Simulation summary

compound & space group & case & method & result & measured \\
\hline
KMnFeP$_2$ & Cmme, #67 & - & r2SCAN+rVV10 & ρ$_{calc}$ 3.49 g/cc; atomisation energy per atom 3.87 eV/atom & - \\
BaIn$_2$ & P6/mmm, #191 & - & r2SCAN meta-GGA & ρ$_{calc}$ 5.60 g/cc; atomisation energy per atom 2.88 eV/atom; electronic density of states at the Fermi level N(E$_F$) 0.55 per eV per atom & - \\
FeRh2Cu & Fm-3m & - & r2SCAN meta-GGA & ρ$_{calc}$ 10.41 g/cc; formation energy ΔE$_{cp}$ relative to the most competing phases 53 meV per atom; atomisation energy per atom 4.94 eV/atom; electronic density of states at the Fermi level N(E$_F$) 0.74 per eV per atom & - \\
Sr$_3$Au$_8$Sn$_3$ & Immm, #71 & - & r2SCAN meta-GGA & ρ$_{calc}$ 10.99 g/cc; formation energy ΔE$_{cp}$ relative to the most competing phases 55 meV per atom; atomisation energy per atom 3.58 eV/atom; electronic density of states at the Fermi level N(E$_F$) 0.44 per eV per atom & - \\
LiVF$_3$ & Fddd, #70 & - & r2SCAN+rVV10 & ρ$_{calc}$ 3.46 g/cc; atomisation energy per atom 4.88 eV/atom & - \\
Mn$_3$FeSe$_5$ & P1, #1 & - & r2SCAN meta-GGA & ρ$_{calc}$ 4.57 g/cc; formation energy ΔE$_{cp}$ relative to the most competing phases 96 meV per atom; atomisation energy per atom 3.66 eV/atom; electronic density of states at the Fermi level N(E$_F$) 0.42 per eV per atom & - \\
Nb6SiB2 & P-62m & - & DFT (PBE) & ρ$_{calc}$ 7.48 g/cc; formation energy ΔE$_{cp}$ relative to the most competing phases 323 meV per atom; atomisation energy per atom 6.83 eV/atom; electronic density of states at the Fermi level N(E$_F$) 0.84 per eV per atom & - \\
PaPtGa & P-62m, #189 & - & DFT (PBEsol) & ρ$_{calc}$ 14.29 g/cc; electronic density of states at the Fermi level N(E$_F$) 1.37 per eV per atom & - \\
Ba2FeOsO6 & R-3m & - & r2SCAN meta-GGA & ρ$_{calc}$ 7.49 g/cc; formation energy ΔE$_{cp}$ relative to the most competing phases 22 meV per atom; atomisation energy per atom 5.58 eV/atom & - \\
CsGa27Ge25Te26 & P1 & no spin & r2SCAN+rVV10 & ρ$_{calc}$ 5.00 g/cc; atomisation energy per atom 3.44 eV/atom & - \\
zircon-type YVO$_4$ & - & - & DFT (PBE) & ρ$_{calc}$ 4.15 g/cc; formation energy ΔE$_{cp}$ relative to the most competing phases -182 meV per atom; atomisation energy per atom 6.72 eV/atom & density = 4.22 g/cm³ (298 K) \\
CoSbF$_6$ & R-3, #148 & - & r2SCAN+U & ρ$_{calc}$ 4.22 g/cc & - \\
MnTiO$_3$-II & - & - & r2SCAN+U+rVV10 & ρ$_{calc}$ 4.69 g/cc; formation energy ΔE$_{cp}$ relative to the most competing phases 35 meV per atom & density = 4.68 g/cm³ (LiNbO3 structure (MnTiO3-II)) \\
Li$_3$Ag$_2$FeCl$_8$ & C2/m, #12 & - & r2SCAN+U & ρ$_{calc}$ 3.32 g/cc; formation energy ΔE$_{cp}$ relative to the most competing phases 25 meV per atom & - \\
Sr$_4$FeOSe$_4$ & R-3m, #166 & - & r2SCAN meta-GGA & ρ$_{calc}$ 4.63 g/cc; formation energy ΔE$_{cp}$ relative to the most competing phases 97 meV per atom; atomisation energy per atom 4.57 eV/atom & - \\
Pt$_2$P & I4/mmm, #139 & - & DFT (PBE) & ρ$_{calc}$ 14.51 g/cc; formation energy ΔE$_{cp}$ relative to the most competing phases 171 meV per atom; atomisation energy per atom 5.12 eV/atom; electronic density of states at the Fermi level N(E$_F$) 0.36 per eV per atom & - \\
HfSeBr$_2$ & C2/m, #12 & - & rev-vdW-DF2 & ρ$_{calc}$ 5.99 g/cc; formation energy ΔE$_{cp}$ relative to the most competing phases 16 meV per atom & - \\
Ni$_2$TlP$_2$ & I4/mmm, #139 & - & r2SCAN+rVV10 & ρ$_{calc}$ 7.16 g/cc; formation energy ΔE$_{cp}$ relative to the most competing phases 133 meV per atom; atomisation energy per atom 4.12 eV/atom; electronic density of states at the Fermi level N(E$_F$) 0.44 per eV per atom & - \\
LiTa$_3$OsB$_5$ & P-1, #2 & - & DFT (PBE) & ρ$_{calc}$ 12.38 g/cc; formation energy ΔE$_{cp}$ relative to the most competing phases 115 meV per atom; atomisation energy per atom 7.06 eV/atom; electronic density of states at the Fermi level N(E$_F$) 0.24 per eV per atom & - \\
NpO$_3$ & Pnma, #62 & - & r2SCAN meta-GGA & ρ$_{calc}$ 6.94 g/cc; atomisation energy per atom 6.19 eV/atom & - \\
MnCrO$_3$ & Cc, #9 & - & r2SCAN+rVV10 & ρ$_{calc}$ 5.27 g/cc; formation energy ΔE$_{cp}$ relative to the most competing phases 26 meV per atom; atomisation energy per atom 5.43 eV/atom & - \\
NaLiScF$_5$ & Cmc2$_1$, #36 & - & r2SCAN meta-GGA & ρ$_{calc}$ 2.54 g/cc; formation energy ΔE$_{cp}$ relative to the most competing phases 51 meV per atom; atomisation energy per atom 5.02 eV/atom & - \\
NiInF$_6$ & P312, #149 & - & r2SCAN+U & ρ$_{calc}$ 4.85 g/cc; formation energy ΔE$_{cp}$ relative to the most competing phases 37 meV per atom & - \\
PSBr$_3$ & Pnma, #62 & - & r2SCAN+D4 & ρ$_{calc}$ 2.98 g/cc; formation energy ΔE$_{cp}$ relative to the most competing phases -34 meV per atom & PSBr3 (cubic, Pa-3): density = 2.85 g/cm³ (290 K, printed as specific gravity) \\
Rh$_2$FeSb & I4/mmm, #139 & - & r2SCAN meta-GGA & ρ$_{calc}$ 10.71 g/cc; formation energy ΔE$_{cp}$ relative to the most competing phases 115 meV per atom; atomisation energy per atom 4.79 eV/atom; electronic density of states at the Fermi level N(E$_F$) 0.49 per eV per atom & - \\
NiMn$_3$S$_4$ & Fmm2, #42 & - & r2SCAN+rVV10 & ρ$_{calc}$ 3.68 g/cc; formation energy ΔE$_{cp}$ relative to the most competing phases 51 meV per atom; atomisation energy per atom 4.35 eV/atom & - \\
La$_3$Ni$_4$Zn$_4$ & Immm, #71 & - & DFT (PBE) & ρ$_{calc}$ 7.32 g/cc; formation energy ΔE$_{cp}$ relative to the most competing phases 28 meV per atom; atomisation energy per atom 3.65 eV/atom; electronic density of states at the Fermi level N(E$_F$) 0.60 per eV per atom & - \\
A-site-ordered perovskite CaCu$_3$Ti$_4$O$_{12}$ & - & - & r2SCAN+U & ρ$_{calc}$ 5.04 g/cc; formation energy ΔE$_{cp}$ relative to the most competing phases 11 meV per atom & - \\
NiMnWO$_6$ & P4$_2$nm, #102 & - & r2SCAN+U & ρ$_{calc}$ 7.10 g/cc & - \\
KTcO(PO4) & C2/c & - & r2SCAN meta-GGA & ρ$_{calc}$ 4.09 g/cc; atomisation energy per atom 5.16 eV/atom & - \\
Ni2Se3S & P21 & - & r2SCAN+rVV10 & ρ$_{calc}$ 5.99 g/cc; formation energy ΔE$_{cp}$ relative to the most competing phases 99 meV per atom; atomisation energy per atom 3.78 eV/atom & - \\
CsLaZn3Te5 & R3m & - & r2SCAN meta-GGA & ρ$_{calc}$ 5.36 g/cc; atomisation energy per atom 3.03 eV/atom & - \\